Task: estimate the DD-RSH-CAM result for Bi<sub>Zr</sub> in ordered PbZr<sub>0.5</sub>Ti<sub>0.5</sub>O<sub>3</sub> [R3m, No. 160] (remark: this charge state isn't settled).
Answer: d<sub>min</sub>(Bi–O), q = +1 2.03 Å, distance of the Bi atom from the lattice site, charge +1 0.11 Å, d<sub>min</sub>(Bi–O), q = -1 2.17 Å and distance of the Bi atom from the lattice site, charge -1 0.09 Å

Q: What does r²SCAN give for Bi<sub>Nb</sub> in ferroelectric LiNbO<sub>3</sub> [R3c, No. 161]?
A: The d<sub>min</sub>(Bi–O), q = 0 is 2.05 Å, the distance of the Bi atom from the lattice site, charge 0 is 0.06 Å, the d<sub>min</sub>(Bi–O), q = -2 is 2.20 Å and the distance of the Bi atom from the lattice site, charge -2 is 0.05 Å.